| crystal | symmetry | method | ε_s |
|---|---|---|---|
| Sr2CoN2 | I4/mmm | r²SCAN and HSE06 | 15.2 |